First-principles data

According to CHGNet 0.3.0 (machine-learned potential), Ti2VO6 (space group Pnnm) has a shear modulus (Hill average) of 26.73 GPa, a Young's modulus (Hill average) of 73.96 GPa, a Poisson's ratio (Hill average) of 0.384, a longitudinal speed of sound in a polycrystal of 5.975 km/s, a transverse speed of sound in a polycrystal of 2.596 km/s and an elastic Debye temperature of 389.1 K.

According to PET-OMat-S (machine-learned potential), Rh2AsSb (space group P21/c) has a shear modulus (Hill average) of 44.00 GPa, a Young's modulus (Hill average) of 119.7 GPa, a Poisson's ratio (Hill average) of 0.360, a longitudinal speed of sound in a polycrystal of 4.586 km/s, a transverse speed of sound in a polycrystal of 2.146 km/s and an elastic Debye temperature of 277.1 K.

According to GAM, In2PSb (space group I-42d) has a shear modulus (Hill average) of 25.76 GPa, a Young's modulus (Hill average) of 63.85 GPa, an elastic constant C11 of 65.05 GPa, an elastic constant C12 of 28.52 GPa, an elastic constant C13 of 29.22 GPa and an elastic constant C33 of 63.61 GPa.

At the PET-MAD-S 1.6 (machine-learned potential) level, NaAgZn2In2S6 (space group Pm) shows a shear modulus (Hill average) of 16.18 GPa, a Young's modulus (Hill average) of 44.16 GPa, a highest zone-centre vibration of the computed cell of 364.9 cm⁻¹, a Poisson's ratio (Hill average) of 0.364, a longitudinal speed of sound in a polycrystal of 4.331 km/s and a transverse speed of sound in a polycrystal of 2.001 km/s.

At the MACE-MPA-0 (machine-learned potential) level, CoIr2Ni3GeSi5 (space group Pmm2) shows a shear modulus (Hill average) of 63.19 GPa, a Young's modulus (Hill average) of 168.8 GPa, a highest zone-centre vibration of the computed cell of 341.8 cm⁻¹, a Poisson's ratio (Hill average) of 0.335, a longitudinal speed of sound in a polycrystal of 5.269 km/s and a transverse speed of sound in a polycrystal of 2.623 km/s.

At the EAM (force field) level, TiPtPdAu (space group I-4m2) shows a shear modulus (Hill average) of 33.46 GPa, a Young's modulus (Hill average) of 94.29 GPa, an elastic constant C11 of 192.7 GPa, an elastic constant C12 of 148.0 GPa, an elastic constant C13 of 169.6 GPa and an elastic constant C33 of 210.2 GPa.

At the PET-OMat-S (machine-learned potential) level, SnBa<sub>4</sub>Si<sub>3</sub>Ge<sub>4</sub> (space group P1, #1) shows a shear modulus (Hill average) of 24.75 GPa, a Young's modulus (Hill average) of 61.90 GPa, a highest zone-centre vibration of the computed cell of 324.1 cm⁻¹, an energy of mixing from BaSiGe and BaSnGe in the P2/c structure of 7.492 meV/atom, a Poisson's ratio (Hill average) of 0.251 and a longitudinal speed of sound in a polycrystal of 3.845 km/s.

According to DFT (r2SCAN), Cd<sub>2</sub>STe (space group I-42d, #122) has a shear modulus (Hill average) of 15.59 GPa, a Young's modulus (Hill average) of 42.32 GPa, an elastic constant C11 of 61.30 GPa, an elastic constant C12 of 43.18 GPa, an elastic constant C13 of 43.73 GPa and an elastic constant C33 of 61.44 GPa.

According to DFT (PBEsol), cadmium selenide (space group P4<sub>2</sub>/mnm, #136) has a shear modulus (Hill average) of 9.04 GPa, a Young's modulus (Hill average) of 25.51 GPa, an elastic constant C11 of 50.18 GPa, an elastic constant C12 of 44.27 GPa, an elastic constant C13 of 42.10 GPa and an elastic constant C33 of 82.24 GPa. Experimentally, CdSe (P63mc) has a shear modulus of 15.3 GPa and a Young's modulus of 50 GPa.

According to MACE-MPA-0 (machine-learned potential), Nb5Mo4Cu (space group P4/mmm) has a shear modulus (Hill average) of 65.49 GPa, a Young's modulus (Hill average) of 178.8 GPa, an elastic constant C11 of 392.8 GPa, an elastic constant C12 of 137.7 GPa, an elastic constant C13 of 142.5 GPa and an elastic constant C33 of 363.8 GPa.

At the rVV10 level, Sb<sub>2</sub>Te<sub>5</sub> (space group C2/m, #12) shows a shear modulus (Hill average) of 8.08 GPa, a Young's modulus (Hill average) of 20.78 GPa and a Poisson's ratio (Hill average) of 0.286.

At the PET-MAD-S 1.6 (machine-learned potential) level, Ti<sub>2</sub>CPb (space group C2/m, #12) shows a shear modulus (Hill average) of 74.45 GPa, a Young's modulus (Hill average) of 185.3 GPa, a Poisson's ratio (Hill average) of 0.244, a longitudinal speed of sound in a polycrystal of 5.149 km/s, a transverse speed of sound in a polycrystal of 2.994 km/s and an elastic Debye temperature of 394.6 K.